r2SCAN meta-GGA predicts that SrTiO₃ in R-3 (+1.5% isotropic strain within the (10-10) plane) has an E_strain of 3.833 meV atom⁻¹ and an average in-plane stress (tensile positive) of 3.044 GPa.
PET-MAD-S 1.6 (machine-learned potential) gives CsRbLiInH₆ in P3m1 (-0.8% isotropic strain within the (0001) plane) an E_strain of 0.297 meV atom⁻¹ and an average in-plane stress (tensile positive) of -0.357 GPa.